| Formula | System | Theory | Remark | Result |
|---|---|---|---|---|
| GeSe glass | reaction Ge-Se + H2 → Ge-H + H-Se of one molecule with one Ge-Se bond, at one 2.52 Å bond picked as typical, with the attacked Ge bonded to 3 Se, and the leaving Se to 2 Ge at an angle of 109° to the bond, in the product | r2SCAN+rVV10 | a learned potential made the glass; the attacked bond doesn't fully break | Ge···Se separation of the attacked centre and the leaving atom 2.67 angstrom; separation between the Ge under attack and the incoming molecule's attacking H 1.58 angstrom; r(attacking H···transferred H) 3.93 angstrom; r(leaving Se···transferred H) 1.49 angstrom |
| GeSe2 glass | reaction Ge-Se + H2O → Ge-OH + H-Se of one molecule with one Ge-Se bond, at one 2.4 Å bond picked as typical, with the attacked Ge bonded to 4 Se, and the leaving Se to 2 Ge at an angle of 101° to the bond, in the product | r2SCAN+rVV10 | a learned potential made the glass | Ge···Se separation of the attacked centre and the leaving atom 4.22 angstrom; distance from the molecule-derived O to the attacked Ge site 1.79 angstrom; r(O_mol···H_transferred) 3.57 angstrom; r(leaving Se···transferred H) 1.48 angstrom |